DFT results

Within PBEsol + spin-orbit coupling, trigonal PtRhSb<sub>2</sub> [P-3m1] is found to have a plasma energy ħω_p of 5.9 eV, a Fermi velocity v<sub>F</sub> (rms) of 0.76 ×10⁶ m/s, a density of states at the Fermi level for both spins of 0.46 per eV per atom, an electron–phonon coupling constant λ of 0.66, a transport electron-phonon coupling constant of 0.66 and a phonon energy ħω where cumulative λ<sub>tr</sub>(ω) reaches λ<sub>tr</sub>/2 of 8.1 meV.